Calculated properties

r2SCAN+rVV10 predicts that the (201) surface plane of CuIrTe4 (#14) has a work function of 5.0 eV.